Within LDA, an Al dopant on a Si site in hexagonal TaSiC$_2$ [P6$_3$mc, hexagonal] (on 1 of 8 sublattice sites) (remark: doubtful: it includes the strain energy of another functional's geometry) is found to have a substitution energy E$_{sub}$ of -0.3 eV.

Within optB88-vdW, an ultrathin sheet of platinum diselenide is found to have an E$_{vac}$ − E$_{VBM}$ of 5.9 eV.